Simulation summary

crystal, symmetry, functional, remark, result
Sr3LaNb3O12, R3, DFT (r2SCAN), -, elastic stiffness constant C11 254 GPa; elastic stiffness constant C12 109 GPa; elastic stiffness constant C13 74.1 GPa; elastic stiffness constant C33 170 GPa; elastic stiffness constant C44 58.3 GPa; elastic stiffness constant C14 18.5 GPa
BiCaIn₂Te₄, "P2/m, monoclinic", r²SCAN+rVV10, -, elastic stiffness constant C44 36.9 GPa; elastic stiffness constant C55 37.2 GPa; elastic stiffness constant C66 22.5 GPa; elastic stiffness constant C15 -14.0 GPa; elastic stiffness constant C25 15.1 GPa; elastic stiffness constant C35 1.2 GPa
Al₄Ta, "I4/m, tetragonal", DFT (r2SCAN), elastically unstable, elastic stiffness constant C16 3.9 GPa
Ba₂In₅Zn₃, "Ibam, orthorhombic", DFT (r2SCAN), -, elastic stiffness constant C11 74.8 GPa; elastic stiffness constant C12 35.0 GPa; elastic stiffness constant C13 34.3 GPa; elastic stiffness constant C22 76.1 GPa; elastic stiffness constant C23 21.8 GPa; elastic stiffness constant C33 76.4 GPa
B₂LuRu, "Pnma, orthorhombic", DFT (r2SCAN), -, elastic stiffness constant C44 146 GPa; elastic stiffness constant C55 143 GPa; elastic stiffness constant C66 97.4 GPa
ordered TiSb₀.₂₅As₀.₅P₀.₂₅, "P-3m1, trigonal", DFT (r2SCAN), -, elastic stiffness constant C11 173 GPa; elastic stiffness constant C12 62.2 GPa; elastic stiffness constant C13 89.7 GPa; elastic stiffness constant C33 179 GPa; elastic stiffness constant C44 104 GPa; elastic stiffness constant C14 -6.2 GPa
ordered Hg₀.₂Cd₀.₈Te, "R3m, rhombohedral", r²SCAN+rVV10, -, elastic stiffness constant C11 65.0 GPa; elastic stiffness constant C12 33.8 GPa; elastic stiffness constant C13 29.8 GPa; elastic stiffness constant C33 68.5 GPa; elastic stiffness constant C44 11.7 GPa; elastic stiffness constant C14 -5.5 GPa
CsO₁₂P₃Th₂, "C2/c, monoclinic", DFT (r2SCAN), -, elastic stiffness constant C11 176 GPa; elastic stiffness constant C12 56.4 GPa; elastic stiffness constant C13 54.3 GPa; elastic stiffness constant C22 225 GPa; elastic stiffness constant C23 66.6 GPa; elastic stiffness constant C33 145 GPa
K₃Ge(OH)S₃·H₂O, "P-1, triclinic", DFT (r2SCAN), -, elastic stiffness constant C11 40.2 GPa; elastic stiffness constant C12 16.2 GPa; elastic stiffness constant C13 8.7 GPa; elastic stiffness constant C22 28.6 GPa; elastic stiffness constant C23 10.3 GPa; elastic stiffness constant C33 36.7 GPa
CRuSnY₂, "P4/mmm, tetragonal", DFT (r2SCAN), -, elastic stiffness constant C11 191 GPa; elastic stiffness constant C12 39.7 GPa; elastic stiffness constant C13 70.6 GPa; elastic stiffness constant C33 331 GPa; elastic stiffness constant C44 47.4 GPa; elastic stiffness constant C66 22.2 GPa
Ru₂ScSi, "Fm-3m, cubic", DFT (r2SCAN), -, elastic stiffness constant C11 353 GPa; elastic stiffness constant C12 142 GPa; elastic stiffness constant C44 63.2 GPa
In₂Mg₃Sc₃, "Pm, monoclinic", DFT (r2SCAN), -, elastic stiffness constant C11 130 GPa; elastic stiffness constant C12 26.2 GPa; elastic stiffness constant C13 26.4 GPa; elastic stiffness constant C22 117 GPa; elastic stiffness constant C23 35.5 GPa; elastic stiffness constant C33 111 GPa
H₃La₃O₈V, "P2₁/m, monoclinic", r²SCAN+U, -, elastic stiffness constant C11 169 GPa; elastic stiffness constant C12 34.4 GPa; elastic stiffness constant C13 79.6 GPa; elastic stiffness constant C22 164 GPa; elastic stiffness constant C23 70.9 GPa; elastic stiffness constant C33 157 GPa
ZnInCrSe4, Imma, DFT (r2SCAN), -, elastic stiffness constant C11 119 GPa; elastic stiffness constant C12 33.9 GPa; elastic stiffness constant C13 53.7 GPa; elastic stiffness constant C22 116 GPa; elastic stiffness constant C23 56.4 GPa; elastic stiffness constant C33 103 GPa
O₈Se₂SrTl₂, "R-3m, rhombohedral", DFT (r2SCAN), -, elastic stiffness constant C11 50.9 GPa; elastic stiffness constant C12 41.9 GPa; elastic stiffness constant C13 24.0 GPa; elastic stiffness constant C33 53.0 GPa; elastic stiffness constant C44 13.3 GPa; elastic stiffness constant C14 1.8 GPa
C₁₅H₁₄CoN₂O₄, "P-1, triclinic", r²SCAN+rVV10, -, elastic stiffness constant C11 24.5 GPa; elastic stiffness constant C12 13.0 GPa; elastic stiffness constant C13 32.1 GPa; elastic stiffness constant C22 33.9 GPa; elastic stiffness constant C23 12.3 GPa; elastic stiffness constant C33 72.5 GPa
Er₂O₄Sr, "Pnma, orthorhombic", DFT (r2SCAN), -, elastic stiffness constant C11 191 GPa; elastic stiffness constant C12 75.9 GPa; elastic stiffness constant C13 68.6 GPa; elastic stiffness constant C22 298 GPa; elastic stiffness constant C23 92.8 GPa; elastic stiffness constant C33 245 GPa
CoMn₂S₄, "Fd-3m, cubic", DFT (r2SCAN), -, elastic stiffness constant C11 101 GPa; elastic stiffness constant C12 61.7 GPa; elastic stiffness constant C44 47.6 GPa
CoInSn, "Fddd, orthorhombic", DFT (r2SCAN), -, elastic stiffness constant C11 133 GPa; elastic stiffness constant C12 40.5 GPa; elastic stiffness constant C13 35.5 GPa; elastic stiffness constant C22 124 GPa; elastic stiffness constant C23 39.9 GPa; elastic stiffness constant C33 168 GPa
Au₂CuPd₂, "C2/m, monoclinic", DFT (r2SCAN), -, elastic stiffness constant C44 66.9 GPa; elastic stiffness constant C55 40.7 GPa; elastic stiffness constant C66 45.5 GPa; elastic stiffness constant C15 26.2 GPa; elastic stiffness constant C25 5.9 GPa; elastic stiffness constant C35 -32.9 GPa
GeO₆Te₂, "C2/c, monoclinic", DFT (r2SCAN), -, elastic stiffness constant C44 11.3 GPa; elastic stiffness constant C55 23.6 GPa; elastic stiffness constant C66 18.5 GPa; elastic stiffness constant C15 24.0 GPa; elastic stiffness constant C25 7.8 GPa; elastic stiffness constant C35 7.1 GPa
Ga₄Mg₃Pt₂, "C2/m, monoclinic", DFT (r2SCAN), -, elastic stiffness constant C46 -11.4 GPa
Al₄MgNi, "Cmcm, orthorhombic", DFT (r2SCAN), -, elastic stiffness constant C44 65.7 GPa; elastic stiffness constant C55 66.5 GPa; elastic stiffness constant C66 52.7 GPa
Al₅MoRu₆, "Immm, orthorhombic", DFT (r2SCAN), -, elastic stiffness constant C11 403 GPa; elastic stiffness constant C12 155 GPa; elastic stiffness constant C13 149 GPa; elastic stiffness constant C22 401 GPa; elastic stiffness constant C23 154 GPa; elastic stiffness constant C33 405 GPa
RbNdP4O12, C2/c, DFT (r2SCAN), -, elastic stiffness constant C46 7.8 GPa
Ca₂GaPt, "P2₁/m, monoclinic", DFT (r2SCAN), -, elastic stiffness constant C11 84.1 GPa; elastic stiffness constant C12 43.1 GPa; elastic stiffness constant C13 32.4 GPa; elastic stiffness constant C22 74.9 GPa; elastic stiffness constant C23 38.6 GPa; elastic stiffness constant C33 68.0 GPa
B₂Bi₄O₉, "P2₁/c, monoclinic", DFT (r2SCAN), -, elastic stiffness constant C11 127 GPa; elastic stiffness constant C12 59.8 GPa; elastic stiffness constant C13 48.7 GPa; elastic stiffness constant C22 94.7 GPa; elastic stiffness constant C23 52.1 GPa; elastic stiffness constant C33 145 GPa
CuPS, Pnma, DFT (r2SCAN), -, elastic stiffness constant C44 55.3 GPa; elastic stiffness constant C55 60.4 GPa; elastic stiffness constant C66 24.4 GPa
Ga₂La₄Sn₅, "P2/m, monoclinic", DFT (r2SCAN), -, elastic stiffness constant C11 114 GPa; elastic stiffness constant C12 39.8 GPa; elastic stiffness constant C13 33.5 GPa; elastic stiffness constant C22 98.9 GPa; elastic stiffness constant C23 36.6 GPa; elastic stiffness constant C33 118 GPa
ordered BaMg₀.₅Zn₂.₅, "P1, triclinic", DFT (r2SCAN), -, elastic stiffness constant C45 0.5 GPa; elastic stiffness constant C46 -3.7 GPa; elastic stiffness constant C56 -0.7 GPa
Ca3Mg2Pd4, C2/m, DFT (r2SCAN), -, elastic stiffness constant C46 1.9 GPa
GaMg₂O₆Pt, "R3, rhombohedral", DFT (r2SCAN), -, elastic stiffness constant C15 13.7 GPa